First-principles data

crystal, case, method, remark, static permittivity perpendicular to c (at fixed strain), static permittivity along c (at fixed strain)
wurtzite ZnO with Na on 16.7% of the cation sites and B on 16.7% of the cation sites, "stress-free, one quasi-random Zn32Na8B8O48 cell", r2SCAN+rVV10, not checked against measurements, 9.64, 9.93
wurtzite GaN with 8.33% Cr on the cation sublattice, "stress-free, one quasi-random Ga44Cr4N48 cell", r2SCAN, "not checked against measurements; the gap is narrow, which makes responses unsure", 10.65, 12.26